With RPBE, we obtain for Al_3 on clean β-Mo2N(001) (best structure from the search, no reaction with the substrate) (remark: the same calculation in r2SCAN+rVV10 missed its lab check) a binding energy per atom relative to isolated adatoms (positive = bound) of 0.18 eV, a single-atom removal energy, referenced to an isolated adatom on the surface of 0.45 eV, an excess energy per atom relative to the bulk metal of -0.25 eV and a per-atom atomisation energy of the adsorbed cluster into gas-phase atoms, leaving the clean slab of 3.41 eV.
With r2SCAN+rVV10, we obtain for a 5-atom Mo cluster on the bare MgO(100) surface (best structure from the search, no reaction with the substrate) (remark: this method missed its lab check) a binding energy per atom relative to isolated adatoms (positive = bound) of 2.36 eV, a single-atom removal energy, referenced to an isolated adatom on the surface of 3.05 eV, an excess energy per atom relative to the bulk metal of 2.99 eV, a per-atom atomisation energy of the adsorbed cluster into gas-phase atoms, leaving the clean slab of 3.00 eV and a reaction energy for dissociation into adsorbed fragments of 3 and 2 atoms of 3.93 eV.
Calculations on Rh_2/α-cristobalite SiO2(101) with 4.9 single Si–OH groups per nm² (best structure from the search, no reaction with the substrate) with HSE06+D3(BJ)//r2SCAN+rVV10 (remark: the same calculation in r2SCAN+rVV10 missed its lab check; may include a change of the surface itself; rests on an intact structure that is metastable against reacting with the surface) yield a binding energy per atom relative to isolated adatoms (positive = bound) of 0.51 eV and a single-atom removal energy, referenced to an isolated adatom on the surface of 1.03 eV.
With HSE06+D3(BJ)//r2SCAN+rVV10, we obtain for a 4-atom W cluster on monolayer 1T-HfS2 (lowest form found, unreacted with the surface) (remark: the same calculation in r2SCAN+rVV10 missed its lab check; rests on an intact structure that is metastable against reacting with the surface) a binding energy per atom relative to isolated adatoms (positive = bound) of 0.44 eV, a per-atom atomisation energy of the adsorbed cluster into gas-phase atoms, leaving the clean slab of 4.92 eV and a reaction energy for dissociation into adsorbed fragments of 2 and 2 atoms of 3.83 eV.
Calculations on Rh3/H-Si(110), with one H on every top Si atom (putative global minimum, including any reaction with the surface) with r2SCAN+rVV10 (remark: this method missed its lab check; it reacts with the surface, and a lower structure may well be missing) yield a binding energy per atom relative to isolated adatoms (positive = bound) of 0.70 eV, an excess energy per atom relative to the bulk metal of 0.88 eV and a per-atom atomisation energy of the adsorbed cluster into gas-phase atoms, leaving the clean slab of 4.91 eV.
Calculations on Al_5 on bare Ge(100)-p(2×2) featuring buckled surface dimers, no passivation (best structure from the search, no reaction with the substrate) with DFT (PBEsol) (remark: the same calculation in r2SCAN+rVV10 missed its lab check; a much lower form may have been missed; rests on an intact structure that is metastable against reacting with the surface; the flat form isn't level) yield a binding energy per atom relative to isolated adatoms (positive = bound) of 0.57 eV, an excess energy per atom relative to the bulk metal of 0.24 eV, a per-atom atomisation energy of the adsorbed cluster into gas-phase atoms, leaving the clean slab of 3.57 eV and a reaction energy for dissociation into adsorbed fragments of 3 and 2 atoms of 0.02 eV.
Calculations on a 2-atom Co cluster on bare θ-TaN(0001), ending in Ta (lowest form found, unreacted with the surface) with DFT (PBEsol) (remark: the same calculation in r2SCAN+rVV10 missed its lab check; its magnetic state differs between methods) yield a binding energy per atom relative to isolated adatoms (positive = bound) of -0.04 eV, a single-atom removal energy, referenced to an isolated adatom on the surface of -0.08 eV, an excess energy per atom relative to the bulk metal of 0.18 eV and a per-atom atomisation energy of the adsorbed cluster into gas-phase atoms, leaving the clean slab of 5.64 eV.
Calculations on a 5-atom Ni cluster on monolayer MoSe2 (lowest form found, unreacted with the surface) with rev-vdW-DF2 (remark: the same calculation in r2SCAN+rVV10 missed its lab check; rests on an intact structure that is metastable against reacting with the surface) yield a binding energy per atom relative to isolated adatoms (positive = bound) of 0.11 eV, a single-atom removal energy, referenced to an isolated adatom on the surface of 0.13 eV, an excess energy per atom relative to the bulk metal of 1.76 eV and a reaction energy for dissociation into adsorbed fragments of 3 and 2 atoms of 0.55 eV.
Calculations on the clean α-Al2O3(0001) surface with an adsorbed Zn_2 cluster (best structure from the search, no reaction with the substrate) with r2SCAN+rVV10 (remark: this method missed its lab check; a much lower form may have been missed) yield a binding energy per atom relative to isolated adatoms (positive = bound) of 0.27 eV, a single-atom removal energy, referenced to an isolated adatom on the surface of 0.54 eV, an excess energy per atom relative to the bulk metal of 1.04 eV and a per-atom atomisation energy of the adsorbed cluster into gas-phase atoms, leaving the clean slab of 0.65 eV.
Calculations on a 2-atom Mo cluster on the bare TiC(100) surface (best structure from the search, no reaction with the substrate) with DFT (PBEsol) (remark: the same calculation in r2SCAN+rVV10 missed its lab check) yield a binding energy per atom relative to isolated adatoms (positive = bound) of 0.48 eV, a single-atom removal energy, referenced to an isolated adatom on the surface of 0.95 eV, an excess energy per atom relative to the bulk metal of 2.21 eV and a per-atom atomisation energy of the adsorbed cluster into gas-phase atoms, leaving the clean slab of 4.91 eV.
Calculations on cluster of 5 W atoms on Ag(111) (best structure from the search, no reaction with the substrate) with DFT (PBEsol) (remark: the same calculation in r2SCAN+rVV10 missed its lab check; rests on an intact structure that is metastable against reacting with the surface) yield a binding energy per atom relative to isolated adatoms (positive = bound) of 3.45 eV, a single-atom removal energy, referenced to an isolated adatom on the surface of 4.53 eV, an excess energy per atom relative to the bulk metal of 2.94 eV, a per-atom atomisation energy of the adsorbed cluster into gas-phase atoms, leaving the clean slab of 6.20 eV and a reaction energy for dissociation into adsorbed fragments of 3 and 2 atoms of 4.17 eV.
With DFT (PBEsol), we obtain for a 2-atom Rh cluster on Mo(110) (lowest form found, unreacted with the surface) (remark: the same calculation in r2SCAN+rVV10 missed its lab check) a binding energy per atom relative to isolated adatoms (positive = bound) of 0.06 eV, a single-atom removal energy, referenced to an isolated adatom on the surface of 0.12 eV, an excess energy per atom relative to the bulk metal of -0.17 eV and a per-atom atomisation energy of the adsorbed cluster into gas-phase atoms, leaving the clean slab of 6.84 eV.
With r2SCAN+rVV10, we obtain for a 2-atom Ag cluster on the bare ZrN(100) surface (best structure from the search, no reaction with the substrate) (remark: this method missed its lab check) a binding energy per atom relative to isolated adatoms (positive = bound) of 0.09 eV, a single-atom removal energy, referenced to an isolated adatom on the surface of 0.18 eV, an excess energy per atom relative to the bulk metal of 0.96 eV and a per-atom atomisation energy of the adsorbed cluster into gas-phase atoms, leaving the clean slab of 2.21 eV.
Calculations on a supported Fe_4 cluster on bare TiN(111), Ti-terminated (best structure from the search, no reaction with the substrate) with r2SCAN+rVV10 (remark: this method missed its lab check; the slab's magnetism may be an artefact; its magnetic state differs between methods) yield a binding energy per atom relative to isolated adatoms (positive = bound) of 0.34 eV, an excess energy per atom relative to the bulk metal of 0.60 eV, a per-atom atomisation energy of the adsorbed cluster into gas-phase atoms, leaving the clean slab of 4.29 eV and a reaction energy for dissociation into adsorbed fragments of 2 and 2 atoms of 0.84 eV.
With RPBE, we obtain for cluster of 4 Mo atoms on Pt(111) (best structure from the search, no reaction with the substrate) (remark: the same calculation in r2SCAN+rVV10 missed its lab check) a binding energy per atom relative to isolated adatoms (positive = bound) of 0.42 eV, a single-atom removal energy, referenced to an isolated adatom on the surface of 0.52 eV, an excess energy per atom relative to the bulk metal of 0.93 eV, a per-atom atomisation energy of the adsorbed cluster into gas-phase atoms, leaving the clean slab of 4.72 eV and a reaction energy for dissociation into adsorbed fragments of 2 and 2 atoms of 1.22 eV.
Calculations on a 6-atom Zn cluster on bare AlN(10-10) (lowest form found, unreacted with the surface) with rev-vdW-DF2 (remark: the same calculation in r2SCAN+rVV10 missed its lab check; a larger cell may hold a lower, longer shape) yield a binding energy per atom relative to isolated adatoms (positive = bound) of 0.12 eV, a single-atom removal energy, referenced to an isolated adatom on the surface of 0.09 eV, an excess energy per atom relative to the bulk metal of 0.23 eV, a per-atom atomisation energy of the adsorbed cluster into gas-phase atoms, leaving the clean slab of 0.87 eV and a reaction energy for dissociation into adsorbed fragments of 3 and 3 atoms of 0.56 eV.